Sr5Sn4 (space group C2/m), 119Sn Mössbauer spectrum / r2SCAN / mean isomer shift δ with respect to CaSnO$_3$ or SnO$_2$ 1.95 mm/s
La2ScRh4Sn3 (space group P-4m2), 119Sn Mössbauer spectrum / r2SCAN / mean isomer shift δ with respect to CaSnO$_3$ or SnO$_2$ 1.64 mm/s
Ba2Pd4Sn3 (space group Cmce), 119Sn Mössbauer spectrum / r2SCAN / mean isomer shift δ with respect to CaSnO$_3$ or SnO$_2$ 1.97 mm/s
Y$_3$Rh$_4$Sn$_4$ (space group Immm), Mössbauer hyperfine parameters of 119Sn / r2SCAN / mean isomer shift δ with respect to CaSnO$_3$ or SnO$_2$ 1.72 mm/s